formula  space group  case  theory  remark  surface energy [J/m²]
MoFe2 (10-10)  P6_3/mmc, hexagonal  4.0 Å film  HSEsol  doubtful: it includes the strain energy of another functional's geometry  2.65
IrScLiSb (110)  F-43m, cubic  4.5 Å film  vdW-DF3-opt2  doubtful: it includes the strain energy of another functional's geometry  1.26
D024 Pt3Ti (0001)  -  15.7 Å film  HSE06 hybrid DFT  doubtful: it includes the strain energy of another functional's geometry  2.06
SnCu2Sc2 (100)  P4/mbm, tetragonal  3.5 Å film  DFT-LDA  doubtful: it includes the strain energy of another functional's geometry  1.62